DFT results

- monoclinic HfO2 [P21/c], Ca on Hf's site next to Y on Hf's site: HSE06 (remark: the host may rearrange around Ca_Hf–Y_Hf(0); the host may rearrange around Ca_Hf(0); the host may rearrange around Y_Hf(+1)) binding energy E_b (Fermi level at the host's own trapped hole's level, isolated defects minus complex) 0.65 eV
- m-ZrO2, Ca-Nb pair (Ca_{Zr}–Nb_{Zr}): HSE06 (remark: the host may rearrange around Ca_Zr(0)) binding energy E_b (neutral pair from neutral constituents, isolated defects minus complex) 2.56 eV
- monoclinic Ga2O3, Si-Zr pair (Si_{Ga}–Zr_{Ga}): PBE0 binding energy E_b (Si_{Ga}^+ + Zr_{Ga}^+ → (Si_{Ga}-Zr_{Ga})^2+, isolated defects minus complex) -0.22 eV
- alpha-quartz SiO2 [P3221], As on Si's site next to Mg on Si's site: r2SCAN (remark: the host may rearrange around As_Si–Mg_Si(+2); the host may rearrange around Mg_Si(+1); a lower state of Mg_Si(+1) may be missing) binding energy E_b (As_{Si}^+ + Mg_{Si}^+ → (As_{Si}-Mg_{Si})^2+, isolated defects minus complex) 0.29 eV